DFT results

1. Mo2Si6Ta [I4/mmm]: r2SCAN average volume per atom 13.7 Å³ per atom